{"compound": "underdense amorphous InGaZnO4 of density 4.75 g/cm³", "system": "In atom (bonded to 6 O; 3.96 Å from the defect) at interstitial H (charge -1; as a hydroxyl; nearest metals Zn at 2.4 Å, In at 2.5 Å, Zn at 2.5 Å, Zn at 2.9 Å and Ga at 3.1 Å)", "method": "r2SCAN", "remark": "not checked against measurements; a learned potential made the glass; metals trap two of the electrons, and in HSE06 such forms are almost never as stable as charge +1; without the cell's charged background, about 0.2 eV higher per unit of positive charge; with the core hole its sign may differ", "In 1s binding energy shift in the initial-state approximation, relative to the In mean in the pristine film [eV]": -0.19, "initial-state In 1s core-level binding energy shift relative to the same atom in the defect-free structure [eV]": 0.09}
{"compound": "Ru(0001) (clean surface)", "system": "Si atom (bonded to H, and to 3 Ru of the surface) of intact adsorbed SiH2, 0.99 nm⁻² coverage", "method": "RPBE ΔSCF on r2SCAN+rVV10 geometries", "remark": "not checked against measurements; partly dissociated, with a bond stretched by over 18%; at best metastable, as a reacted form is lower", "ΔBE(Si 2p3/2) vs. Si bonded to 2 H in gas-phase SiH2, after adding the work function Φ of the adsorbate-free surface [eV]": -4.18}
{"compound": "amorphous indium gallium zinc oxide with an atomic ratio of In:Ga:Zn = 4:2:3", "system": "O atom (bonded to 1 In, 1 Ga and 2 Zn; 3.30 Å from the defect) at an O vacancy (charge 0; the missing O was bonded to 3 In and 1 Zn; nearest metals In at 1.8 Å, Zn at 1.8 Å, In at 2.5 Å, In at 3.1 Å and Zn at 3.6 Å)", "method": "r2SCAN", "remark": "not checked against measurements; a learned potential made the glass; with the core hole its sign may differ", "O 1s binding energy shift in the initial-state approximation, relative to the O mean in the pristine film [eV]": 0.28, "initial-state O 1s core-level binding energy shift relative to the same atom in the defect-free structure [eV]": -0.10}
{"compound": "a-SiO2 with a surface OH coverage of 4.1 per nm²", "system": "reaction O-[C4H12NSi]* + MoOCl4 → O-MoCl4(O[C4H12NSi])* at a full inhibitor layer of bis(dimethylamino)dimethylsilane (bound by SiMe2(NMe2)2 + H* → SiC4H12N* + C2H7N; 2.1 per nm²), surface cell area 1.45 nm²", "method": "optB88-vdW//r2SCAN+rVV10", "remark": "not checked against measurements; one patch of a glass that a learned potential made; the adsorbed precursor is ionized, so this holds only at about one per cell; the slab has a lower form", "barrier height measured from the adsorbed state [eV]": 2.23}
{"compound": "rhombohedral Ir2La3", "space_group": "No. 148", "system": "r²SCAN geometry", "method": "r2SCAN with spin–orbit coupling + Boltzmann transport with a constant mean free path", "remark": "the same calculation in r2SCAN missed its lab check; the structure isn't fully relaxed", "295 K ordinary Hall coeff. (low field, B along a, − for electrons, + for holes) [×10⁻¹⁰ m³/C]": -0.118, "initial slope dρ_H/dB of the ordinary Hall resistivity at 295 K for B ∥ c (negative if electron-like) [×10⁻¹⁰ m³/C]": -6.48, "orientationally averaged weak-field ordinary Hall coefficient at 295 K [×10⁻¹⁰ m³/C]": -2.24}
{"compound": "m-HfO2", "system": "(O_i–H_i) defect complex, charge -1, atom: O with 3 Hf at 2.08 to 2.11 Å and 3 O at 2.29 to 2.61 Å, 2.3 Å from the defect", "method": "r2SCAN ΔSCF", "remark": "such values missed their lab check", "O 1s core-level shift relative to the same site in the perfect crystal [eV]": -0.75, "O 1s BE shift referenced to the mean over O sites in the pristine host [eV]": -0.99, "O 1s initial-state CLS vs. the equivalent site in defect-free bulk [eV]": -0.67, "screening contribution to the O 1s binding-energy shift with respect to the corresponding site in the pristine crystal [eV]": -0.08}
{"compound": "TiF4(ad) + Al(N(CH3)2)2(ad) → TiF3(ad) + Al(N(CH3)2)2F(ad) on Al3Ti(110) (Al-terminated)", "method": "rev-vdW-DF2", "remark": "this method puts whole depositions too far uphill", "surface reaction energy ΔE, each adsorbate in its own cell [eV]": 0.38}
{"compound": "ZrCl4 on an a-Al2O3 surface with an OH density of 7.2 nm⁻²", "system": "undissociated, 0.90 molecules/nm²", "method": "r2SCAN+rVV10", "remark": "one small patch, and a learned potential made the glass; the surface is metastable, as it has a lower form; a bond of the surface opens", "net Bader charge of the adsorbate [e]": -0.19, "adsorbate-induced shift of the vacuum level [eV]": 1.40}
{"compound": "amorphous ternary oxide containing gallium and zinc in a mole ratio of 1 to 2", "system": "Ga atom (neighbours O at 1.80, 1.85, 1.85 and 1.87 Å; nearest metal Ga at 2.93 Å; 3.14 Å from the defect) at interstitial H (charge +1; as a hydroxyl; nearest metals Zn at 2.3 Å, Ga at 2.4 Å, Ga at 2.8 Å, Zn at 3.0 Å and Zn at 3.1 Å)", "method": "r2SCAN ΔSCF", "remark": "not checked against measurements; a learned potential made the glass; includes a lasting rearrangement of the glass; without the cell's charged background, about 0.2 eV higher per unit of positive charge", "ΔBE(Ga 2p) relative to the Ga mean in the defect-free film [eV]": -0.04}
{"compound": "4H-SiC", "system": "(H_i–P_Si) defect complex, 4H polytype, charge +1, spin 1/2, on the hexagonal site of Si, about C3v symmetry, nucleus: Si with 4 C at 1.87 to 1.92 Å, 3.15 Å from the atom with the most spin, mean of 6 alike", "method": "PBEsol on HSE06 geometries", "remark": "this charge is never the stable one", "Voronoi atomic spin population ρ [electrons]": 0.012}
{"compound": "4-atom Sb cluster on the Cu(111) surface", "system": "most stable cluster geometry obtained, surface reaction not included", "method": "PBEsol", "remark": "the same calculation in r2SCAN+rVV10 missed its lab check", "cluster binding energy per atom vs. separated adatoms on the surface (positive = bound) [eV]": 0.33, "adatom detachment energy (one atom, final state an isolated adatom) [eV]": 0.41, "average binding energy per atom of the supported cluster, free-atom reference (positive = bound) [eV]": 3.83, "E_2 + E_2 − E_N (adsorbed clusters, N the total number of atoms) [eV]": 0.60}
{"compound": "Br-covered Si(100) at 1.7 Br atoms/nm², starting from the clean p(2×2) buckled-dimer surface", "system": "reaction 1/2 Br2(g) → Br(surface), 1.18 nm² supercell", "method": "rev-vdW-DF2//r2SCAN+rVV10", "remark": "r2SCAN+rVV10 missed its lab check on metals", "coverage-averaged reaction energy, 0 → this coverage [eV]": -2.25}